Q: What does r²SCAN+rVV10 give for the band of the symmetric C-H stretch of CH2 bonded to two C (mixed with the symmetric C-H stretch of CH2 bonded to C and Si; one mode per cell) at the reacting site after the step Si-H* + Si(nPr)(OMe)3 → Si-Si(nPr)(OMe)2* + MeOH on H-terminated Si(100)-(2×1) (one H per dimer atom) (1.2 nm² cell) (remark: the product may have lower forms)?
A: The avg. bond length (stretching bonds) is 1.098 Å, the Cartesian spring constant between the bonded atoms along the internuclear axis is 28.0 eV/Å² and the participation of the named motion in the band is 68 %.

Q: What does r²SCAN+rVV10 give for the band of the O-H stretch of OH bonded to Si (2 modes per cell) at the reacting site before the step O-H* + Si(nPr)(OMe)3 → O-Si(nPr)(OMe)2* + MeOH on a-SiO2 with 4.1 surface OH sites per nm² (1.5 nm² cell) (remark: one small patch, and a learned potential made the glass)?
A: The avg. bond length (stretching bonds) is 0.959 Å and the Cartesian spring constant between the bonded atoms along the internuclear axis is 50.8 eV/Å².

Task: estimate the PBEsol result for the band of the N-H stretch of weakly hydrogen-bonded NH bonded to two Si (one mode per cell) on a-Si3N4 surface (4.3 NH2 nm⁻², 4.3 NH nm⁻²) (1.2 nm² cell) (remark: one small patch, and a learned potential made the glass).
Answer: avg. bond length (stretching bonds) 1.028 Å

Q: What does rev-vdW-DF2 give for the band of the O-H stretch of hydrogen-bonded OH2 bonded to Hf (3 modes per cell) on hydroxylated m-HfO2(-111) with 2.3 terminal OH, 2.3 bridging OH and 2.3 adsorbed H2O per nm² (1.3 nm² cell)?
A: The avg. bond length (stretching bonds) is 1.025 Å.